Calculated properties

evGW0@r2SCAN run on Pb2SnS3 [Pmmn], under biaxial strain of +1% in the (001) plane finished: computed electronic band gap = 1.21 eV
hybrid DFT (HSE06) run on ZrTi3O8 [Pm], +2.4% uniaxial strain along [010], other dimensions held finished: computed electronic band gap = 4.11 eV
HSE12s run on SbSe2 [R-3m] finished: computed electronic band gap = 0.00 eV
DFT-PBEsol run on TiNb5B3 [R3] finished: computed electronic band gap = 0.00 eV
HISS run on WCoNi6 [Fmmm] finished: computed electronic band gap = 0.00 eV
DFT-PBEsol run on NbWFe2Co8 [P-4m2], biaxially strained by +2.25% in the (100) plane, cell otherwise fixed finished: computed electronic band gap = 0.00 eV
BEEF-vdW run on Ni6PtGe4 [P3m1] finished: computed electronic band gap = 0.00 eV
hybrid DFT (HSE06) run on BaCu2O2 [I41/amd], +1.5% biaxial strain in the (110) plane finished: computed electronic band gap = 2.81 eV
OFR2 run on TaTi3Se6Te2 [P-6m2], using the TaMo3Se6Te2 cell parameters finished: computed electronic band gap = 0.00 eV
HSE06+D3(BJ) run on C9H5N [P-1], at 4 gigapascals finished: computed electronic band gap = 3.66 eV
PBEsol+DMFT run on MgSc2Co [P4/mmm] finished: computed electronic band gap = 0.00 eV
hybrid DFT (HSE06) run on gamma-CsPbI3 [Pnma], +0.75% biaxial strain in the (001) plane finished: computed electronic band gap = 3.23 eV
GW (G0W0@HSE06) run on C8H10N2O6 [P1], at 4.5 GPa finished: computed electronic band gap = 5.32 eV
OFR2 run on alpha-Sn [Fd-3m] finished: computed electronic band gap = 0.00 eV; vs lab value: band gap = 0.0 eV (α, 0 K)
DFT-PBEsol run on Ti4Mn3Fe [I4/mmm], I4/mmm order with 50% unlike pairs finished: computed electronic band gap = 0.00 eV
hybrid DFT (HSE06) run on LaZnAl2Ge [I4mm] finished: computed electronic band gap = 0.00 eV
LDA+SOC run on La2SnCl2 [R-3m] (remark: doubtful: the gap is so narrow that the bands may be crossed or inverted) finished: computed electronic band gap = 0.05 eV
DFT (r2SCAN) run on Cu2MgGeTe4 [I-4] finished: computed electronic band gap = 0.16 eV
WC run on CaAgTeF [P4/nmm], +1% uniaxial strain along [001] finished: computed electronic band gap = 1.20 eV
hybrid DFT (HSE06) run on ordered AlAs0.25Sb0.75 [R3m] finished: computed electronic band gap = 1.08 eV
rVV10 run on Pu2Ir [P-62m] finished: computed electronic band gap = 0.00 eV
DFT (r2SCAN) run on Fe2AuNi4 [Imm2] finished: computed electronic band gap = 0.00 eV
rVV10 run on Ti3Mo [I4/mmm] finished: computed electronic band gap = 0.00 eV
GW (G0W0@PBEsol) run on Ca2Al2O5 [Immm] finished: computed electronic band gap = 4.31 eV